DFT results

Y5Ru2Au [I4/mcm, no. 140] by r2SCAN -> width of the hyperbolic region 0.00 eV, average interband ε₂ between 800 and 2500 nm 40